Simulation summary

formula & space group & theory & result \\
\hline
Rb2RhF5 & P4/mmm & DFT-r2SCAN & electron effective mass 0.80 m₀ \\
monoclinic ZnNpF$_6$·3H$_2$O & C2/c & r2SCAN+U & magnetization M 0.0 μB/atom \\